Simulation summary

According to PBEsol + dilute-defect thermodynamics with r2SCAN vibrations, antisite Al on the Y sublattice in Al2Y (space group Fd-3m) (remark: not checked against measurements) has a log₁₀ of the thermal-equilibrium defect concentration per lattice site at 400 °C at exact stoichiometry of -11.1, a log₁₀ of the thermal-equilibrium defect concentration per lattice site at 400 °C for an 0.2 at.% Al excess of -2.7 and a log₁₀ of the thermal-equilibrium defect concentration per lattice site at 400 °C for an 0.2 at.% Y excess of -19.6.

According to PBEsol + dilute-defect thermodynamics with r2SCAN vibrations, antisite Ru on the Al sublattice in Ru2Al3 (space group I4/mmm) (mult. 4, site sym. 4mm) (remark: not checked against measurements; uses lower magnetic states in which it wasn't relaxed) has a log₁₀ of the thermal-equilibrium defect concentration per lattice site at 400 °C at exact stoichiometry of -14.2, a log₁₀ of the thermal-equilibrium defect concentration per lattice site at 400 °C for an 0.2 at.% Al excess of -25.5 and a log₁₀ of the thermal-equilibrium defect concentration per lattice site at 400 °C for an 0.2 at.% Ru excess of -2.8.

At the RPBE + dilute-defect thermodynamics with r2SCAN vibrations level, a missing Ni atom in Al3Ni (space group Pnma) (remark: the same calculation in r2SCAN missed its lab check on diffusion in compounds) shows a log₁₀ of the thermal-equilibrium defect concentration per lattice site at 400 °C at exact stoichiometry of -6.6, a log₁₀ of the thermal-equilibrium defect concentration per lattice site at 400 °C for an 0.2 at.% Al excess of -2.6 and a log₁₀ of the thermal-equilibrium defect concentration per lattice site at 400 °C for an 0.2 at.% Ni excess of -9.6.

According to PBEsol + dilute-defect thermodynamics with r2SCAN vibrations, a missing Si atom in hafnium monosilicide (space group Pnma) (remark: the same calculation in r2SCAN missed its lab check on diffusion in compounds) has a log₁₀ of the thermal-equilibrium defect concentration per lattice site at 400 °C at exact stoichiometry of -17.0, a log₁₀ of the thermal-equilibrium defect concentration per lattice site at 400 °C for an 0.2 at.% Hf excess of -2.4 and a log₁₀ of the thermal-equilibrium defect concentration per lattice site at 400 °C for an 0.2 at.% Si excess of -25.9.

According to PBEsol + dilute-defect thermodynamics with r2SCAN vibrations, antisite Si on the Mo sublattice in pentamolybdenum trisilicide (space group I4/mcm) (mult. 4, site sym. -42m) (remark: not checked against measurements) has a log₁₀ of the thermal-equilibrium defect concentration per lattice site at 400 °C at exact stoichiometry of -9.0, a log₁₀ of the thermal-equilibrium defect concentration per lattice site at 400 °C for an 0.2 at.% Mo excess of -15.3 and a log₁₀ of the thermal-equilibrium defect concentration per lattice site at 400 °C for an 0.2 at.% Si excess of -2.7.

According to r2SCAN + dilute-defect thermodynamics with r2SCAN vibrations, antisite Al on the Zr sublattice in Zr4Al3 (space group P6/mmm) (mult. 2, site sym. 6mm) (remark: not checked against measurements; uses lower magnetic states in which it wasn't relaxed) has a log₁₀ of the thermal-equilibrium defect concentration per lattice site at 400 °C at exact stoichiometry of -11.7, a log₁₀ of the thermal-equilibrium defect concentration per lattice site at 400 °C for an 0.2 at.% Al excess of -3.4 and a log₁₀ of the thermal-equilibrium defect concentration per lattice site at 400 °C for an 0.2 at.% Zr excess of -19.9.

According to RPBE + dilute-defect thermodynamics with r2SCAN vibrations, a missing Si atom in Rh2Si (space group Pnma) (remark: the same calculation in r2SCAN missed its lab check on diffusion in compounds) has a log₁₀ of the thermal-equilibrium defect concentration per lattice site at 400 °C at exact stoichiometry of -10.4, a log₁₀ of the thermal-equilibrium defect concentration per lattice site at 400 °C for an 0.2 at.% Rh excess of -5.6 and a log₁₀ of the thermal-equilibrium defect concentration per lattice site at 400 °C for an 0.2 at.% Si excess of -19.8.

According to r2SCAN + dilute-defect thermodynamics with r2SCAN vibrations, antisite–interstitial pair (Ta_Al + Al_i) in tantalum trialuminide (space group I4/mmm) (minimum-energy arrangement from the configurations searched, D022-type crystal) (remark: not checked against measurements) has a log₁₀ of the thermal-equilibrium defect concentration per lattice site at 400 °C at exact stoichiometry of -41.3, a log₁₀ of the thermal-equilibrium defect concentration per lattice site at 400 °C for an 0.2 at.% Al excess of -48.7 and a log₁₀ of the thermal-equilibrium defect concentration per lattice site at 400 °C for an 0.2 at.% Ta excess of -35.7.

At the r2SCAN + dilute-defect thermodynamics with r2SCAN vibrations level, a missing Cu atom in CuAl (space group C2/m) (2-fold Wyckoff position with site symmetry 2/m, cell angle β = 125°) (remark: this method missed its lab check on diffusion in compounds) shows a log₁₀ of the thermal-equilibrium defect concentration per lattice site at 400 °C at exact stoichiometry of -6.5, a log₁₀ of the thermal-equilibrium defect concentration per lattice site at 400 °C for an 0.2 at.% Al excess of -5.9 and a log₁₀ of the thermal-equilibrium defect concentration per lattice site at 400 °C for an 0.2 at.% Cu excess of -7.0.

At the RPBE + dilute-defect thermodynamics with r2SCAN vibrations level, a missing Si atom in pentatitanium trisilicide (space group P63/mcm) (remark: the same calculation in r2SCAN missed its lab check on diffusion in compounds) shows a log₁₀ of the thermal-equilibrium defect concentration per lattice site at 400 °C at exact stoichiometry of -14.6, a log₁₀ of the thermal-equilibrium defect concentration per lattice site at 400 °C for an 0.2 at.% Si excess of -22.8 and a log₁₀ of the thermal-equilibrium defect concentration per lattice site at 400 °C for an 0.2 at.% Ti excess of -9.5.

According to RPBE + dilute-defect thermodynamics with r2SCAN vibrations, Pt on Si's site in Pt2Si (space group I4/mmm) (remark: not checked against measurements) has a log₁₀ of the thermal-equilibrium defect concentration per lattice site at 400 °C at exact stoichiometry of -18.2, a log₁₀ of the thermal-equilibrium defect concentration per lattice site at 400 °C for an 0.2 at.% Pt excess of -9.3 and a log₁₀ of the thermal-equilibrium defect concentration per lattice site at 400 °C for an 0.2 at.% Si excess of -34.1.

According to RPBE + dilute-defect thermodynamics with r2SCAN vibrations, Ni vacancy in Ni5Al3 (space group Cmmm) (site of multiplicity 4 and symmetry 2mm, with the a axis shorter than b) (remark: the same calculation in r2SCAN missed its lab check on diffusion in compounds) has a log₁₀ of the thermal-equilibrium defect concentration per lattice site at 400 °C at exact stoichiometry of -7.2, a log₁₀ of the thermal-equilibrium defect concentration per lattice site at 400 °C for an 0.2 at.% Al excess of -6.8 and a log₁₀ of the thermal-equilibrium defect concentration per lattice site at 400 °C for an 0.2 at.% Ni excess of -7.6.